Formula, Space group, System, Theory, Electronic density of states near the Fermi level (within about 0.2 eV) [states/eV per atom]
Nb₂Rh, "I4/mcm, no. 140", "(101)-oriented surface, 4.0 Å thick film", HISS, 0.770
TaW₄Mo₄, -, "(100)-oriented slab, ≈10-Å-thick layer with the outermost Mo substituted by Nb, indices in the ordered crystal's lattice basis", r²SCAN, 0.663